DFT results

A complex of C incorporated on the N sublattice and Ge incorporated on the Al sublattice in wurtzite aluminum nitride (P6₃mc, no. 186) (charge +1, spin 1/2, about Cs symmetry, nucleus: Al with 4 N at 1.88 to 1.93 Å, 4.81 Å from the atom with the most spin) was studied in PBEsol on HSE06 geometries, where its ²⁷Al CQ equals 4.49 MHz and its integrated spin magnetization in the atom's Voronoi volume equals 0.006 electrons.
A complex of Y incorporated on the Al sublattice and Y incorporated on the Al sublattice in α-alumina (R-3c, no. 167) (charge +1, spin 1/2, about C1 symmetry, nucleus: Al with 6 O at 1.82 to 2.01 Å, 2.01 Å from the atom with the most spin) was studied in r2SCAN on HSE06 geometries, where its ²⁷Al CQ equals 6.00 MHz and its integrated spin magnetization in the atom's Voronoi volume equals 0.001 electrons.